amorphous In-Ga-Zn-O (In:Ga:Zn = 1:4:1), O atom (bonded to 1 In and 2 Ga at 1.87 to 2.02 Å), pristine structure from quench run 1 | r2SCAN with semicore states (remark: such values missed their lab check; a learned potential made the glass) | quadrupole coupling C_Q of ¹⁷O: 7.10 MHz
gaseous Ir(C5Me5)⁻, quartet, anion of: (pentamethylcyclopentadienyl)iridium | PBE0-D3(BJ)//ωB97X-D3(BJ) | electronic energy of the doublet relative to the quartet: 0.54 eV
dehydrated amorphous SiO₂ with strained, exposed Si sites and 1.4 free OH/nm², surface O atom (bonded to Si, and to C of the adsorbate; 1.2 Å below the adsorbate-free surface's top heavy atom) beside reacted benzaldehyde (inserted into a surface Si-O bond), 0.69 nm⁻² coverage | r2SCAN+rVV10 (remark: one small patch, and a learned potential made the glass; the surface is metastable, as it has a lower form; other products may be lower) | bond length O-Si: 1.61 Å | bond length O-C (to the adsorbate): 1.44 Å
aqueous species Ru(C₇H₆N₂)(OH)(H₂O)₄²⁺, octahedral, doublet, ligand bound by 1 ring N, protonated at ring N; ligand, in any protonation state: benzimidazole | B3LYP-D4/C-PCM with no outer waters | highest harmonic wavenumber: 3809 cm-1
H-transfer step from adsorbed CH₃C(O)CHCCHC to the Ru(0001) surface, CH₃C(O)CHCCHC* → CH₂C(O)CHCCHC* + H* | RPBE//rev-vdW-DF2 | activation barrier from the adsorbed reactant: 0.63 eV
substitutional W at the Ni site of the Σ5 (310)[001] symmetric tilt grain boundary in CsCl-type NiAl, preferred segregation site, areal solute density 1/0.78 nm⁻² | r²SCAN | shortest W-Al distance from the solute: 2.62 Å | shortest W-Ni distance from the solute: 2.73 Å | Hirshfeld magnetic moment of the W solute: 0.00 μB | Voronoi volume of the W solute: 14.5 Å³
InGaZnO₄ (R3m) containing 3.1×10²¹ cm⁻³ of Zr_Ga defects (25% of Ga sites), ordered uncharged dopants in a crystal with separate gallium and zinc layers, r2SCAN-optimized lattice of the undoped material, spin-orbit effects ignored | TASK on r2SCAN geometries (remark: the same calculation in HSE06 missed its lab check) | rise of the absorption edge (undoped host with as many electrons in rigid bands): 1.906 eV | optical effective mass (undoped host with as many electrons in rigid bands): 0.655 m_e | unscreened plasma energy (undoped host with as many electrons in rigid bands): 2.54 eV
isolated neutral O–Ni atom pair, lowest-lying state found, measured from the free-atom dissociation limit | scalar-relativistic Hartree-Fock (remark: not checked against measurements) | interaction energy (0.125 Å apart): 10769.3 eV | interaction energy (0.15 Å apart): 7775.1 eV | interaction energy (0.2 Å apart): 4400.0 eV | interaction energy (0.25 Å apart): 2723.9 eV | interaction energy (0.3 Å apart): 1814.1 eV | interaction energy (0.35 Å apart): 1266.9 eV
isolated neutral F–Ru atom pair, lowest electronic state found, interaction energy divided by the bare nuclear Coulomb repulsion | scalar-relativistic r2SCAN (remark: not checked against measurements) | screening function (1.1 Å apart): 0.00529 | screening function (1.2 Å apart): 0.00308 | screening function (1.3 Å apart): 0.00150 | screening function (1.4 Å apart): 0.000411 | screening function (1.5 Å apart): -0.000306 | screening function (1.6 Å apart): -0.000797
amorphous InGaZnO₄ quenched at 3 K/ps, Ga atom (neighbours O at 1.78, 1.80 and 1.82 Å; nearest metal Ga at 2.55 Å; 1.87 Å from the defect) at an O vacancy (charge +1; the missing O was bonded to 3 Ga; nearest metals Ga at 1.9 Å, Ga at 1.9 Å, Ga at 2.2 Å, Ga at 2.9 Å and Zn at 3.4 Å) | r²SCAN (remark: a learned potential made the glass; this form is never the stable one in HSE06) | net s spin on the atom (in its PAW sphere): 0.013 electrons | net p spin on the atom (in its PAW sphere): 0.058 electrons | net d spin on the atom (in its PAW sphere): 0.029 electrons
TiAlN2 (I41/amd), interstitial Sn, an ordered alloy | optB86b-vdW on r2SCAN geometries (remark: not checked against measurements; a lower, disordered structure isn't counted; it pushes an atom of Al off its site) | solution energy (against bulk Sn): 14.00 eV
Mo₃Si (Pm3̄n), hydrogen displaced off-center from the molybdenum lattice site | r²SCAN (remark: not checked against measurements) | formation energy relative to that of H's most stable site (extreme Mo-rich limit, where a native defect costs no energy): 1.56 eV | formation energy relative to that of H's most stable site (extreme Si-rich limit, where a native defect costs no energy): 0.59 eV | formation energy relative to that of H's most stable site (chemical potentials midway between their two extremes): 1.08 eV